DFT results

crystal & case & method & remark & reaction energy for the conversion step [eV] \\
\hline
clean wurtzite ZnO(10-10) surface & reaction Zn* + TaCl5(g) → [1 Ta in Zn's place, with 3 Cl adsorbed]* + ZnCl2(g) at a top Zn atom (originally bonded to 3 O), A = 1.34 nm² per surface cell & ωB97M-V//r²SCAN+rVV10 & not checked against measurements & -4.51 \\